{"formula": "O8Ti3Zr", "sg": "Pm", "case": "tantalum at the titanium position (site 3 of 3), site fraction 1/6", "xc": "r²SCAN", "lattice constant a [Å]": 6.157, "lattice constant b [Å]": 3.878, "mean distance from the doped site to its 5 nearest neighbours [Å]": 1.928, "change in volume per atom [%]": 3.272}
{"formula": "Hf2N5NbZr2", "sg": "R3m", "case": "phosphorus at the nitrogen position (next to 3 Hf and 3 Nb), site fraction 1/20", "xc": "PBE", "lattice constant a [Å]": 3.237, "lattice constant c [Å]": 39.73, "mean distance from the doped site to its 6 nearest neighbours [Å]": 2.463, "change in volume per atom [%]": 2.632}
{"formula": "MoSeS", "sg": "P-3m1", "case": "Sb substituting for Se (site 1 of 2), 8.33% Sb", "xc": "r2SCAN+D3(BJ)", "lattice constant a [Å]": 3.230, "lattice constant c [Å]": 25.60, "mean distance from the doped site to its 3 nearest neighbours [Å]": 2.771, "change in volume per atom [%]": 0.840}
{"formula": "SSeZn2", "sg": "Cm", "xc": "PBEsol", "lattice constant a [Å]": 12.88, "lattice constant b [Å]": 3.885, "lattice constant c [Å]": 6.730, "density [g/cm³]": 4.844, "mean distance to the nearest neighbour [Å]": 2.349, "β of the conventional cell [°]": 100.1}
{"formula": "ScGaAl2N4", "sg": "P-42m", "case": "Pb substituting for Al, 1 in 8", "xc": "PBEsol", "lattice constant a [Å]": 4.575, "lattice constant c [Å]": 4.612, "mean distance from the doped site to its 4 nearest neighbours [Å]": 2.295, "change in volume per atom [%]": 3.945}
{"formula": "IrNiSi2", "sg": "Pmm2", "case": "tin at the silicon position (site 4 of 6), doped with 16.7% tin", "xc": "PBE", "lattice constant a [Å]": 2.959, "lattice constant b [Å]": 3.585, "lattice constant c [Å]": 15.51, "mean distance from the doped site to its 6 nearest neighbours [Å]": 2.653, "change in volume per atom [%]": 6.787}
{"formula": "InGa3Se3S", "sg": "P3m1", "case": "As substituting for Se (site 3 of 3), 1 in 12", "xc": "PBE+D3(BJ)", "lattice constant a [Å]": 3.810, "lattice constant c [Å]": 15.54, "mean distance from the doped site to its 3 nearest neighbours [Å]": 2.421, "change in volume per atom [%]": -1.267}
{"formula": "AlCuO6Ti2", "sg": "R3", "xc": "PBEsol", "lattice constant a [Å]": 4.998, "lattice constant c [Å]": 13.45}